DFT results

Mg₂AgAlSe₄ (space group I4̄2m); MACE-MPA-0+D3(BJ) (machine-learned potential); elastic stiffness constant C44 22.41 GPa; Poisson's ratio from the Hill-averaged bulk and shear moduli 0.365; longitudinal sound velocity v_l (polycrystalline) 4.250 km/s; polycrystalline shear wave velocity 1.957 km/s; Debye temperature from elastic constants 224.2 K
Ba₂TcS₄ (space group I4/mmm); HSE (remark: doubtful: it includes the strain energy of another functional's geometry); heat of formation -1.4 eV/atom
PuAl₂ (space group P6/mmm); rMS-RPBEl (remark: not the ground state); mean density of states in a window of roughly ±0.2 eV centred on E_F 1.482 states/eV per atom; mean magnitude of the group velocity on the Fermi surface 1.955 10⁵ m/s; spin polarization P close to the Fermi level 57.83 %; largest local spin magnetic moment μ_spin 5.274 μB
YbI₂ (space group Pnnm); HSE; average nearest-neighbor distance ⟨d_NN⟩ 3.110 Å; lattice constant a 7.134 Å; c-axis length 4.608 Å; mean distance d_avg of the 3 nearest atoms from the I site 3.123 Å
cinnabar-type HgSe; GW (G₀W₀@HSE06); calculated direct gap E_g,dir 1.785 eV; median photon energy of the optical transitions 4.550 eV [expt.: HgSe (F-43m): band gap = 0.0 eV (zero-gap material)]
Sc₂Rh₄ZnPb (space group R3̄m); r2SCAN+rVV10; mean density of states in a window of roughly ±0.2 eV centred on E_F 0.202 states/eV per atom
TiMnFePt (space group Pmmm), uniaxial strain ∥ [001]: -1.2%; PBEsol+DMFT; calculated bandgap energy 0.0 eV
CsCuF₃ (space group P4/mbm); GGA-PBEsol (remark: doubtful); elastic stiffness constant C44 24.23 GPa; Poisson's ratio from the Hill-averaged bulk and shear moduli 0.258; longitudinal sound velocity v_l (polycrystalline) 3.334 km/s; polycrystalline shear wave velocity 1.903 km/s; Debye temperature from elastic constants 248.6 K